{"formula": "Si(100)-2×1 saturated with one OH and one H per dimer (OH groups aligned on one side of the row)", "case": "band of the symmetric C-H stretch of CH2 bonded to C and N (the lower in wavenumber of 2 such; one mode per cell) at the reacting site after the step O-H* + Hf(NEtMe)4 → O-Hf(NEtMe)3* + HNEtMe, simulation cell of 1.2 nm²", "xc": "PBEsol", "remark": "not checked against measurements; the product may have lower forms", "IR intensity per cell with the field normal to the surface [km/mol]": 9.2}
{"formula": "amorphous SiO2 with 4.1 OH per nm²", "case": "band of the O-H stretch of weakly hydrogen-bonded OH bonded to Si (one mode per cell) at the reacting site after the step O-H* + Si(nPr)Cl3 → O-Si(nPr)Cl2* + HCl, 1.5 nm² cell", "xc": "r2SCAN+rVV10", "remark": "not checked against measurements; one small patch, and a learned potential made the glass; the product may have lower forms", "IR intensity per cell with the field normal to the surface [km/mol]": 13}